[r²SCAN+rVV10] UCa2K3S6 (C2/m, #12): spin splitting between the valence band edges = 0.72 eV, absolute difference between majority- and minority-spin CBM energies = 0.39 eV
[r²SCAN+U] Cu3Pb2B4O11 (P2/c, #13): spin splitting between the valence band edges = 0.00 eV, absolute difference between majority- and minority-spin CBM energies = 0.24 eV
[r²SCAN+rVV10] EuFrPS4 (P2_1/m, #11): spin splitting between the valence band edges = 2.36 eV, absolute difference between majority- and minority-spin CBM energies = 0.00 eV
[DFT-r2SCAN] PdZnSrF6 (P312, #149): spin splitting between the valence band edges = 0.41 eV, absolute difference between majority- and minority-spin CBM energies = 1.75 eV
[r²SCAN+U] KCo4(PO4)3 (Pnnm): spin splitting between the valence band edges = 0.28 eV, absolute difference between majority- and minority-spin CBM energies = 0.50 eV
[r²SCAN+rVV10] PaOI2 (R3m, #160): spin splitting between the valence band edges = 1.30 eV, absolute difference between majority- and minority-spin CBM energies = 0.21 eV
[r²SCAN+U] K2CoF6 (Fm-3m): spin splitting between the valence band edges = 0.43 eV, absolute difference between majority- and minority-spin CBM energies = 0.38 eV
[r²SCAN+U+rVV10] CoSn2F6·6H2O (P-1, #2): spin splitting between the valence band edges = 0.16 eV, absolute difference between majority- and minority-spin CBM energies = 0.59 eV
[DFT-r2SCAN] Sr2Cu2US5 (C2/m): spin splitting between the valence band edges = 0.33 eV, absolute difference between majority- and minority-spin CBM energies = 0.41 eV
[r²SCAN+rVV10] C14H18N12NiO8 (P-1): spin splitting between the valence band edges = 0.30 eV, absolute difference between majority- and minority-spin CBM energies = 0.01 eV
[DFT-r2SCAN] CeHSe (P6_3/mmc, #194): spin splitting between the valence band edges = 1.87 eV, absolute difference between majority- and minority-spin CBM energies = 0.24 eV
[r²SCAN+U] ZnMn11O16 (C222): spin splitting between the valence band edges = 0.08 eV, absolute difference between majority- and minority-spin CBM energies = 0.00 eV